First-principles data

Formula & Symmetry & Case & Method & Remark & Result \\
\hline
orthorhombic Nb2TiTaO8 & Pmmm & fixed Nb2TiVO8 cell & GGA-PBEsol & - & mean distance to the nearest neighbour 1.967 Å; mean distance from the Ta site to its 6 nearest neighbours 1.987 Å \\
monoclinic CoGe & C2/m & +1.5% [010]/[100] shear strain & GGA-PBEsol & - & mean distance to the nearest neighbour 2.363 Å; shortest distance from Co to its first shell of neighbours 2.341 Å; longest distance from Co to its first shell of neighbours 2.679 Å \\
orthorhombic AuIn4 & Ccce & +4.5% [001]/[010] shear strain & r²SCAN & - & mean distance to the nearest neighbour 2.859 Å; shortest distance from Au to its first shell of neighbours 2.858 Å; longest distance from Au to its first shell of neighbours 2.865 Å \\
rhombohedral InAl3O6 & R-3 & fixed InGa3O6 cell & GGA-PBE & - & mean distance to the nearest neighbour 1.980 Å; mean distance from the Al site to its 6 nearest neighbours 2.033 Å \\
tetragonal PtS & - & +3.6% [110]/[001] shear strain & r²SCAN & - & mean distance to the nearest neighbour 2.319 Å; shortest distance from Pt to its first shell of neighbours 2.319 Å; longest distance from Pt to its first shell of neighbours 2.326 Å \\
B2 TiRu & Pm-3m & +3% uniaxial strain along [001], other dimensions held & GGA-PBEsol & - & mean distance to the nearest neighbour 2.664 Å; shortest distance from Ru to its first shell of neighbours 2.664 Å; longest distance from Ru to its first shell of neighbours 2.664 Å \\
AuAgCd2 & Fm-3m & on the lattice of AuAgZn2 & GGA-PBEsol & - & mean distance to the nearest neighbour 2.703 Å; mean distance from the Cd site to its 8 nearest neighbours 2.703 Å \\
3C-SiC & F-43m & +2.4% shear strain between [001] and [110] & GGA-PBE & - & mean distance to the nearest neighbour 1.886 Å; shortest distance from Si to its first shell of neighbours 1.886 Å; longest distance from Si to its first shell of neighbours 1.913 Å \\
tetragonal EuPbTi2O6 & I-42m & fixed BaEuTi2O6 cell & DFT-LDA & - & mean distance to the nearest neighbour 2.076 Å; mean distance from the Pb site to its 12 nearest neighbours 2.755 Å \\
orthorhombic TiNiSi & Pnma & +2% biaxial strain in the (001) plane, other dimensions held & GGA-PBEsol & - & mean distance to the nearest neighbour 2.407 Å; shortest distance from Ni to its first shell of neighbours 2.308 Å; longest distance from Ni to its first shell of neighbours 2.937 Å \\
Ga4TeSeS2 & P3m1 & +1.6% biaxial strain in the (0001) plane, other dimensions held & PBE+D3(BJ) & - & mean distance to the nearest neighbour 2.466 Å; shortest distance from Se to its first shell of neighbours 2.501 Å; longest distance from Se to its first shell of neighbours 2.501 Å \\
CdSe & - & sheet & GGA-PBE & doubtful & mean distance to the nearest neighbour 2.571 Å \\
rhombohedral NaTiS2 & R-3m & fixed NaCrS2 cell & GGA-PBEsol & - & mean distance to the nearest neighbour 2.534 Å; mean distance from the Ti site to its 6 nearest neighbours 2.466 Å \\
NbTa & P4/mmm & on the lattice of ZrTa & GGA-PBE & - & mean distance to the nearest neighbour 2.920 Å; mean distance from the Nb site to its 12 nearest neighbours 3.089 Å \\
kesterite-type Cu2ZnSnS4 & - & +1.6% (001) biaxial strain, out-of-plane dimension fixed & GGA-PBEsol & - & mean distance to the nearest neighbour 2.332 Å; shortest distance from Cu to its first shell of neighbours 2.306 Å; longest distance from Cu to its first shell of neighbours 2.309 Å \\
tetragonal TiCo2Al & P4/mmm & +2% (001) biaxial strain, out-of-plane dimension fixed & GGA-PBE & - & mean distance to the nearest neighbour 2.566 Å; shortest distance from Al to its first shell of neighbours 2.572 Å; longest distance from Al to its first shell of neighbours 2.572 Å \\
ZrMoSe2Te2 & - & 2D form, fixed ZrVSe2Te2 cell & DFT-LDA & - & mean distance to the nearest neighbour 2.627 Å; height between the outermost atoms 3.521 Å; mean distance from the Mo site to its 6 nearest neighbours 2.652 Å \\
tetragonal KAlNb2O6 & P4/mmm & fixed KScNb2O6 cell & GGA-PBE & - & mean distance to the nearest neighbour 2.163 Å; mean distance from the Al site to its 12 nearest neighbours 2.822 Å \\
CuSbPBr & P3m1 & on the lattice of CuSbPI & PBE+D3(BJ) & - & mean distance to the nearest neighbour 2.632 Å; mean distance from the Br site to its 3 nearest neighbours 2.640 Å \\
wurtzite MgTe & P6_3mc & +2.4% (11-20) biaxial strain, out-of-plane dimension fixed & GGA-PBE & - & mean distance to the nearest neighbour 2.855 Å; shortest distance from Te to its first shell of neighbours 2.855 Å; longest distance from Te to its first shell of neighbours 2.875 Å \\
wurtzite GaP & - & +2.4% strain along [11-20], no Poisson relaxation & GGA-PBEsol & - & mean distance to the nearest neighbour 2.363 Å; shortest distance from P to its first shell of neighbours 2.363 Å; longest distance from P to its first shell of neighbours 2.377 Å \\
hexagonal SnReSe4 & P-6m2 & +3.6% [11-20]/[1-100] shear strain & rev-vdW-DF2 & - & mean distance to the nearest neighbour 2.641 Å; shortest distance from Re to its first shell of neighbours 2.555 Å; longest distance from Re to its first shell of neighbours 2.577 Å \\
orthorhombic TiSnSi2O8 & Immm & fixed SnGeSi2O8 cell & GGA-PBE & - & mean distance to the nearest neighbour 1.826 Å; mean distance from the Ti site to its 6 nearest neighbours 1.955 Å \\
10H-ZnS & P63mc & +1.6% biaxial strain in the (0001) plane, other dimensions held & r²SCAN & - & mean distance to the nearest neighbour 2.350 Å; shortest distance from S to its first shell of neighbours 2.348 Å; longest distance from S to its first shell of neighbours 2.362 Å \\
monoclinic FeNi2B3 & C2/m & +1.5% [100]/[010] shear strain & GGA-PBE & - & mean distance to the nearest neighbour 1.957 Å; shortest distance from Fe to its first shell of neighbours 2.115 Å; longest distance from Fe to its first shell of neighbours 2.155 Å \\
rhombohedral Y2PtSnO6 & R-3 & fixed La2PtSnO6 cell & GGA-PBEsol & - & mean distance to the nearest neighbour 2.143 Å; mean distance from the Y site to its 3 nearest neighbours 2.261 Å \\
NiAl5 & C2/m & -4.5% uniaxial strain along [100], other dimensions held & GGA-PBE & - & mean distance to the nearest neighbour 2.603 Å; shortest distance from Al to its first shell of neighbours 2.559 Å; longest distance from Al to its first shell of neighbours 2.873 Å \\
rhombohedral IrRu & R-3m & fixed IrCo cell & GGA-PBEsol & - & mean distance to the nearest neighbour 2.568 Å; mean distance from the Ru site to its 12 nearest neighbours 2.602 Å \\
orthorhombic Sr2ZrTiO6 & Pmm2 & fixed Ba2ZrTiO6 cell & GGA-PBE & - & mean distance to the nearest neighbour 2.098 Å; mean distance from the Sr site to its 12 nearest neighbours 2.951 Å \\
tetragonal CrAu4 & I4/m & fixed TiAu4 cell & GGA-PBE & - & mean distance to the nearest neighbour 2.864 Å; mean distance from the Cr site to its 12 nearest neighbours 2.896 Å \\
monoclinic HfWO5 & C2 & +3.6% (100) biaxial strain, out-of-plane dimension fixed & r²SCAN & - & mean distance to the nearest neighbour 1.911 Å; shortest distance from W to its first shell of neighbours 1.774 Å; longest distance from W to its first shell of neighbours 2.136 Å \\
hexagonal Mo2SeTe3 & P-6m2 & +1% (0001) biaxial strain, out-of-plane dimension fixed & rev-vdW-DF2 & - & mean distance to the nearest neighbour 2.679 Å; shortest distance from Mo to its first shell of neighbours 2.579 Å; longest distance from Mo to its first shell of neighbours 2.735 Å \\